[r2SCAN] Pt3Si (C2/m, monoclinic): density = 17.10 g cm⁻³, energy above the convex hull of competing phases = 72 meV/atom, cohesive energy = 5.96 eV per atom, density of states at the Fermi level = 0.16 per eV per atom [measured: density 17.56 g/cm³ (α, low-temperature, GePt3 type)]
[rev-vdW-DF2] Sn2IrNa (Cmcm, orthorhombic): density = 8.66 g cm⁻³, energy above the convex hull of competing phases = 12 meV/atom, density of states at the Fermi level = 0.40 per eV per atom
[r2SCAN] V3B7 (R-3m, rhombohedral), spin polarisation off: density = 4.89 g cm⁻³, cohesive energy = 6.39 eV per atom, density of states at the Fermi level = 0.303 per eV per atom
[r2SCAN] NaSrGaO3 (Cc): density = 4.07 g cm⁻³, energy above the convex hull of competing phases = 30 meV/atom, cohesive energy = 4.71 eV per atom
[r²SCAN+rVV10] K2H2C(CO3) (P-1): density = 2.12 g cm⁻³, cohesive energy = 4.71 eV per atom
[r2SCAN] Ge6SiO8 (F-43m, cubic): density = 4.08 g cm⁻³, energy above the convex hull of competing phases = 169 meV/atom, cohesive energy = 4.90 eV per atom
[r2SCAN] Pd8Zr9N6 (R32, rhombohedral): density = 8.73 g cm⁻³, energy above the convex hull of competing phases = 235 meV/atom, cohesive energy = 6.08 eV per atom, density of states at the Fermi level = 0.43 per eV per atom
[r2SCAN] Al5SnAs3Te (Cm): density = 3.92 g cm⁻³, energy above the convex hull of competing phases = 81 meV/atom, cohesive energy = 3.60 eV per atom